DFT results

The recoil ejection of F from the surface of clean TiN(100) surface after addition of 16.8 F/nm² (6.123 eV primary knock-on atom F in the topmost position, 1 F–Ti bond to the slab, directed along the normal toward vacuum, 0.71 nm² cell, 0 K, one simulation) was studied in r²SCAN molecular dynamics (remark: the fragment may still share charge with the slab where its flight was stopped), where its sphere-integrated magnetic moment on the F after 7.14 fs equals 0.00 μB, its sphere-integrated magnetic moment on the F after 15.72 fs equals 0.00 μB, its sphere-integrated magnetic moment on the F after 24.42 fs equals 0.00 μB, its sphere-integrated magnetic moment on the F after 36.8 fs equals 0.35 μB and its sphere-integrated magnetic moment on the F after 50.74 fs equals 0.47 μB.